DFT results

[r2SCAN+U] Ca4Mn3SbO12 (P-1): elastic stiffness C24 = 0.2 GPa, elastic stiffness C25 = -1.1 GPa, elastic stiffness C26 = -3.4 GPa, elastic stiffness C34 = 5.4 GPa, elastic stiffness C35 = 3.3 GPa, elastic stiffness C36 = 2.1 GPa
[r²SCAN] Sc2Fe3Ga4 (Fmmm): elastic stiffness C11 = 181 GPa, elastic stiffness C12 = 87.1 GPa, elastic stiffness C13 = 31.3 GPa, elastic stiffness C22 = 183 GPa, elastic stiffness C23 = 52.4 GPa, elastic stiffness C33 = 244 GPa
[r²SCAN] Mg4Pd5Cu (P4/mmm) (remark: elastically unstable): elastic stiffness C11 = 118 GPa, elastic stiffness C12 = 131 GPa, elastic stiffness C13 = 90.8 GPa, elastic stiffness C33 = 168 GPa, elastic stiffness C44 = 65.7 GPa, elastic stiffness C66 = 72.0 GPa
[r²SCAN] EuFe2Al8 (Pbam): elastic stiffness C44 = 83.6 GPa, elastic stiffness C55 = 76.2 GPa, elastic stiffness C66 = 61.6 GPa